Simulation summary

An O atom (bonded to 3 In; to 3 In and 1 Zn without the defect; 2.39 Å from the defect) at interstitial H (charge -1; as H on metal; nearest metals In at 1.7 Å, Zn at 1.8 Å, In at 2.1 Å, In at 3.3 Å and In at 3.4 Å) in amorphous indium zinc oxide with an atomic In:Zn ratio of 2:1 was studied in r2SCAN (remark: such values missed their lab check; a learned potential made the glass; usually not the lowest form at this charge), where its oxygen-17 quadrupolar coupling C_Q equals 5.47 MHz and its η (EFG) equals 0.32. Within rev-vdW-DF2, the band of the symmetric N-C stretch of CH3 bonded to N (one mode per cell) at the reacting site before the step NMe2* + H* → HNMe2 (earlier: HNMe2 dissociates at a bond to H) on bare Ir(111) (1.0 nm² cell) (remark: such values missed their lab check in r2SCAN+rVV10) is found to have a harmonic frequency of 894 cm-1. Within HSE06 on r2SCAN+rVV10 geometries, cation-anion co-doped ZrO$_{2}$ (La on 6.25% of metal sites, H on 3.12% of anion sites) in the antipolar orthorhombic Pbca phase (zero pressure, one Zr$_{30}$La$_{2}$O$_{62}$H$_{2}$ SQS) (remark: not checked against measurements) is found to have an energy relative to the polar o-phase (Pca2_1) of -1.2 meV per formula unit. Within DD-RSH-CAM, a Fe$_\text{La}$ center in hexagonal La$_{2}$O$_{3}$ (space group P-3m1, no. 164) is found to have a shortest Fe–O bond length, q = +3 of 1.89 angstrom, a Fe displacement from the ideal lattice site, charge state +3 of 0.63 angstrom, a shortest Fe–O bond length, q = +2 of 1.89 angstrom, a Fe displacement from the ideal lattice site, charge state +2 of 0.63 angstrom, a shortest Fe–O bond length, q = 0 of 1.89 angstrom and a Fe displacement from the ideal lattice site, charge state 0 of 0.75 angstrom. An ordered monolayer of the thiol C11H25NS (R-SH → RS* + ½ H2, R = 11-aminoundecyl) on pristine RuAl(110) (5.32 molecules/nm², 2 per cell) was studied in optB88-vdW on rev-vdW-DF2 geometries (remark: not checked against measurements; r2SCAN+rVV10's magnetism here may be an artefact), where its SAM formation energy per molecule vs the unfunctionalized surface and gas-phase precursor (negative if exothermic) equals -3.28 eV. a shorted capacitor of wurtzite Ga0.67Sc0.33N (0001) between Si-ended CoSi2(111) electrodes (8 cation planes thick, ordered alloy with zigzag chains of the rarer cation, fluorite-type CoSi2 strained to fit the film, abrupt single-domain model, planes counted from the interface that the polarization points away from) was studied in r2SCAN+rVV10 (remark: not checked against measurements), where its average cation Bader charge in cation layer 7 equals 1.69 e and its average cation Bader charge in cation layer 8 equals 1.48 e. H-decorated P_Si near the (001) Si–SiO$_{2}$ interface (depth in Si = 7.8 Å, relative to interface 1) was studied in HSE06 (remark: one site in one model; the passivant doesn't stay bonded at the defect), where its total spin magnetisation in charge state 0 equals 0.00 Bohr magnetons. An ordered monolayer of C6H6O (R-OH → RO* + ½ H2, R = phenyl) on bare Ni(111) surface was studied in optB88-vdW on rev-vdW-DF2 geometries (remark: not checked against measurements; a small difference, which magnifies errors; at one density or more, a ring has leant over, and binds through its carbons), where its energy change per molecule added on taking the packing density from 3.21 to 3.85 per nm² (negative if energy is released) equals -3.0 eV and its energy change per molecule added on taking the packing density from 3.85 to 4.81 per nm² (negative if energy is released) equals -0.2 eV. Within PBEsol ΔSCF on r2SCAN geometries, a nearest-neighbor Vac$_\text{O}$–H$_\text{i}$ pair in zircon-type ZrSiO$_{4}$ (charge +1, atom: Zr with 7 O at 2.04 to 2.28 Å and 1 H at 2.34 Å, 2.3 Å from the defect) (remark: such values missed their lab check, which had only other elements; the H fills the vacancy) is found to have a Zr 3d core-level shift relative to the perfect crystal of 0.43 eV. Within r2SCAN+rVV10, K adatom on free-standing 1H-MoSe$_{2}$ monolayer with a MoSe_6 vacancy, one Mo removed with all six nearest Se (at the highest point of the minimum-energy path through the sheet) is found to have a distance from the sheet's mid-plane of 0.01 angstrom, an electrons lost by K according to Bader charge analysis of 0.72 e, a Hirshfeld moment on K of 0.00 Bohr magnetons, a net spin moment of 1 Bohr magnetons, a minimum K–Mo separation of 3.29 angstrom and an energy cost of deforming the sheet of 0.31 eV. Within DD-PBE0 on HSE06 geometries, a nearest-neighbor Si$_\text{Al}$–Zr$_\text{Al}$ pair in corundum (Al$_{2}$O$_{3}$) (charge -1, spin 1/2, about C1 symmetry, nucleus: Al with 6 O at 1.71 to 2.15 Å, 3.38 Å from the atom with the most spin) (remark: this charge is never the stable one) is found to have an e²qQ/h of ²⁷Al of -12.3 MHz and a Voronoi atomic spin population ρ of 0.004 electrons. Within rev-vdW-DF2, the band of the Si-O stretch of OH bonded to La and Si (mixed with the motion of the slab's own bonds; the higher in wavenumber of 2 such; one mode per cell) at the reacting site after the step La-O-H* + HfCl4 → La-O-HfCl3* + HCl (earlier: LaCp3 binds at O-H and loses Cp as CpH, then H2O replaces the grafted group's Cp with OH, releasing CpH (twice)) on α-cristobalite SiO2(101) with 4.9 single silanols per nm² (1.6 nm² cell) (remark: the product may have lower forms) is found to have an average interatomic distance in the bonds that stretch of 1.633 angstrom. interstitial Pt in amorphous Ta$_{4}$N (largest interstitial voids as initial sites, relaxed, arithmetic mean over sites) was studied in r2SCAN (remark: a learned potential made the glass), where its net Bader charge on Pt at the saddle point of the lowest-barrier jump equals -1.68 e, its Bader volume of Pt at the saddle point of the lowest-barrier hop equals 22.6 Å3, its magnetic moment of Pt at the easiest hop's saddle equals 0 Bohr magnetons and its nearest-neighbour distance of Pt at the saddle point of the lowest-barrier hop equals 2.48 angstrom. Within harmonic transition-state theory on optB88-vdW//rev-vdW-DF2, the reaction Mo(CH2CHCH2)Cp(CO)2* → Mo(CH2CHCH2)Cp(CO)* + CO* on Mo(321) precovered with 1.8 (Cp) per nm² (1.67 nm² surface supercell) (remark: the same calculation in rev-vdW-DF2 missed its lab check on clean surfaces' barriers; may be too fast, as any rise to the separated fragments isn't counted) is found to have a log10(s$_{r}$) at 300 °C, with s$_{r}$ the reactive sticking coefficient without blocking by the layer of 0.0. Within HSE06 at r2SCAN's lattice, Al on Sc's site next to N on O's site in cubic Sc2O3 (space group Ia-3) (charge 0, C1 symmetry, atom: the defect's N, with 1 Al, 3 Sc and 2 O as neighbours) is found to have an Einstein wavenumber ν̃_E in the stiffest direction with the remaining atoms held fixed of 565 cm-1. Within r2SCAN, an O vacancy near the interface of SiO2 on the polar faces of 4H-SiC (model 3) (0.6 Å into the amorphous SiO2 from interface 2, the C face, (000-1), of 4H-SiC against SiO2, total charge +1, reaction: among the atoms of Si-H-C, a step that breaks C-H and Si-H and forms C-Si and O-H) (remark: one path at one site in one model; a more direct path may be much lower; the reactants have a lower arrangement; the products have a lower arrangement; only H's modes are counted; not checked against measurements) is found to have a zero-point energy contribution to the forward reaction barrier for hydrogen (¹H) of -0.119 eV, a ΔE$_{ZPE}$‡ (forward, D) of -0.084 eV, a zero-point shift of the backward barrier, protium of -0.134 eV, a zero-point correction to the reverse barrier with deuterium of -0.095 eV, a ZPE correction to the reaction energy (H) of 0.015 eV and a zero-point energy contribution to ΔE of reaction, with deuterium of 0.010 eV. An N atom (in C4H13N2OSn; bonded to 2 C and Sn) of the adsorbed product of the step O-Sn(NMe2)3* + H2O → O-Sn(NMe2)2(OH)* + HNMe2 (earlier: Sn(NMe2)4 binds at O-H and loses NMe2 as HNMe2) on am-InGaZnO$_{4}$ with a surface OH concentration of 6.9 per nm² (adsorbed at an areal density of 0.86/nm²) was studied in PBEsol ΔSCF on r2SCAN+rVV10 geometries (remark: its lab check passed, but had no case like this; one small patch, and a learned potential made the glass; the surface is metastable, as it has a lower form; the product may have lower forms), where its BE(N 1s) relative to E$_{vac}$ of the surface prior to adsorption (single-line experimental calibration) equals 402.28 eV. Within r2SCAN+rVV10//rev-vdW-DF2, the reaction Co(EtCp)2(g) + 2 SiH3CH3(g) → CoSi2(s) + 2 cyclo[C(CHCH3)CHCHCHCH](g) + 2/7 cyclo[C(CCH2)CHCHCHCH](g) + 43/7 H2(g) (remark: this method missed its lab check, putting depositions too far uphill) is found to have a ΔE$_{el}$ for the reaction of 3.50 eV, a free energy change of the reaction at 200 °C, 1 bar of each gas of -0.37 eV, a free energy change of the reaction at 300 °C, 1 bar of each gas of -1.02 eV and a free energy change of the reaction at 400 °C, 1 bar of each gas of -1.68 eV. Within harmonic transition-state theory on optB88-vdW//rev-vdW-DF2, Mo(NH$_{3}$)P* → Mo(NH$_{3}$)* + P* on the Mo/N-terminated β-Mo$_{2}$N(001) surface (remark: the same calculation in rev-vdW-DF2 missed its lab check on barriers; an earlier saddle may be higher; no saddle was found on the path) is found to have a log10 of the forward rate constant in s⁻¹ at 200 °C of 9.5, a log10 of the forward rate constant in s⁻¹ at 300 °C of 10.4, a log10 of the forward rate constant in s⁻¹ at 400 °C of 11.0 and a log10 of the backward rate constant in site⁻¹ s⁻¹ at 300 °C and unit coverages of 10.6. Within collision theory for hard spheres 5 Å across, the gas-phase abstraction TaH3Cp2 + Cl → TaH2Cp2 + HCl (remark: not checked against measurements; no saddle was found, and the real rate may be far lower) is found to have a log10 of an upper limit on the rate constant (cm³ molecule⁻¹ s⁻¹) at 100 °C in the high-pressure limit of -9.4, a log10 of an upper limit on the rate constant (cm³ molecule⁻¹ s⁻¹) at 200 °C in the high-pressure limit of -9.4, a log10 of an upper limit on the rate constant (cm³ molecule⁻¹ s⁻¹) at 300 °C in the high-pressure limit of -9.3 and a log10 of an upper limit on the rate constant (cm³ molecule⁻¹ s⁻¹) at 400 °C in the high-pressure limit of -9.3. Cr impurity in TiN (space group Fm-3m, no. 225) (Δμ$_{i}$ ≤ 0 and vacancy E$_{f}$ ≥ 0 as the only bounds on the rich limits, no limits from other compounds) was studied in PBEsol on r2SCAN geometries (remark: not checked against measurements), where its equilibrium activation energy for diffusion by the interstitial mechanism, relative to its most stable site (Ti-rich limit) equals 6.25 eV and its equilibrium activation energy for diffusion by the interstitial mechanism, relative to its most stable site (N-rich limit) equals 8.79 eV. a regular O atom (as a self-trapping site) near the interface of amorphous HfO2 on amorphous SiO2 (1.1 Å from interface 1 in a-HfO$_{2}$, coordinated by 2 Hf) was studied in TASK (remark: one site in one model; the same calculation in HSE06 missed its lab check), where its spacing of the (q/q−1) and (q+1/q) charge transition levels, U_eff = ε(q/q−1) − ε(q+1/q), at q = +1 equals -0.17 eV. A Li$_\text{Ga}$ center in β-Ga$_{2}$O$_{3}$ (space group C2/m, no. 12) (charge -1, spin 1/2, on the Ga site with 4 O at a mean 1.84 Å, about Cs symmetry, nucleus: Li with 4 O at 1.83 to 2.03 Å, part of the defect, 2.03 Å from the atom with the most spin) was studied in r2SCAN on HSE06 geometries, where its ⁷Li isotropic hyperfine coupling constant equals -3.67 MHz, its axial component b of the ⁷Li hyperfine tensor (A∥ = A$_{iso}$ + 2b) equals 2.54 MHz, its C$_{Q}$(⁷Li) equals -0.15 MHz and its Voronoi atomic spin population ρ equals -0.003 electrons. Within r2SCAN with HSE06 band edges, Er on Sr's site in cubic SrTiO3 (space group Pm-3m) (remark: a further charge may be stable; this method missed its lab check) is found to have a highest thermodynamically stable charge state of 1 e and a q$_{min}$ (lowest stable charge state) of 0.00 e. Within HSE06, C on Si's site next to P on Si's site in 4H-SiC (space group P63mc) (4H polytype, charge 0, spin 1/2, on the quasi-cubic site of Si and the quasi-cubic site of Si, about C1 symmetry, nucleus: Si with 4 C at 1.88 to 1.90 Å, 2.67 Å from the atom with the most spin) (remark: this charge is never the stable one; the isotropic part lacks core polarization) is found to have a ²⁹Si isotropic hyperfine coupling constant of -51.5 MHz and a b(²⁹Si) (A∥ = a + 2b) of -3.14 MHz. a free-standing (111) film of 5 cation layers cut from cubic (Fm-3m) HfO2 (with 2 H2O taken up on each face per 44 Å² cell) was studied in PBEsol on r2SCAN+rVV10 geometries (remark: not checked against measurements; the film left that phase as it relaxed, and what it became depends on the search), where its surface excess energy per unit area relative to the parent crystal and gaseous H$_{2}$O at 0 K, averaged over both sides equals -0.057 J/m². Al on Mg's site next to F on O's site in MgO (space group Fm-3m) (charge 0) was studied in r2SCAN, where its average Bader charge of 4 O atoms 3.6 Å from the defect center equals -1.67 e and its Bader charge on a single Mg atom at 5.5 Å from the defect centre equals 1.67 e. the reaction Rh(MeCp)* + H* → Rh* + MeCpH* on Rh(100) (MeCpH: 1-methylcyclopentadiene) was studied in rev-vdW-DF2 (remark: this method missed its lab check; a ligand is bound by another atom than usual; an adsorbate's ring lies on the surface, and has nearly left its metal; the saddle is only one stage's, and another may be higher; the barrier may be far too high, as the path may not begin at the reactant's lowest pose; DFT didn't follow the whole path), where its activation energy relative to the separately adsorbed reactants equals 1.42 eV. HCOOH* → HCO* + OH* on Ru(0001) precovered with 9.8 O atoms/nm² (1.02 nm² surface supercell) was studied in harmonic transition-state theory on RPBE//rev-vdW-DF2 (remark: the barrier may be too high, as the path starts above the reactants' lowest state; the layer rearranges into a higher form than its reference, and a lower one may exist), where its log10 of the forward rate constant in s⁻¹ at 200 °C equals -0.3, its log10 of the forward rate constant in s⁻¹ at 300 °C equals 1.9, its log10 of the forward rate constant in s⁻¹ at 400 °C equals 3.4 and its log10 of the backward rate constant in site⁻¹ s⁻¹ at 300 °C and unit coverages equals 11.2. the reaction Co(Me-amd)2(g) + 4 H2O2(g) → Co(s) + 4 CO2(g) + 4 HCN(g) + 11 H2(g) (Me-amd: N,N'-dimethylacetamidinate) was studied in optB88-vdW//rev-vdW-DF2 (remark: this method missed its lab check, putting depositions too far uphill), where its ΔE$_{el}$ for the reaction equals -4.07 eV, its free energy change of the reaction at 200 °C, 1 bar of each gas equals -14.94 eV, its free energy change of the reaction at 300 °C, 1 bar of each gas equals -16.68 eV and its free energy change of the reaction at 400 °C, 1 bar of each gas equals -18.45 eV. Within PBEsol on HSE06 geometries, a Hg$_\text{Sn}$ center in rutile SnO$_{2}$ (charge +1, spin 1/2, about C2h symmetry, nucleus: Sn with 6 O at 2.03 to 2.07 Å, 2.04 Å from the atom with the most spin, mean of 2 alike) is found to have a Voronoi atomic spin population ρ of 0.000 electrons. Within r2SCAN with a full core hole, an O atom (neighbours Ga at 1.97 Å (which has 5 O), Ga at 1.99 Å (6 O), In at 2.16 Å (6 O), In at 2.17 Å (6 O)) in amorphous In-Ga-Zn oxide (In:Ga:Zn = 1:4:1) (defect-free, quenched sample 4, 1 eV broadening, energy scale calibrated to ZnO's measured peak) (remark: not checked against measurements; a learned potential made the glass) is found to have a cross section at the 1st of 3 maxima in the O K-edge NEXAFS spectrum of 0.93 Mb, an O K-edge absorption cross section at the 2nd of 3 peaks of 0.80 Mb and an O K-edge XAS peak height (absolute cross section, 3rd of 3 peaks) of 0.43 Mb.